{"formula": "orthorhombic Fe₃Pd₃Ni₂", "sg": "Pmmm", "xc": "DFT (PBEsol)", "net magnetic moment μ [μB per atom]": 1.38}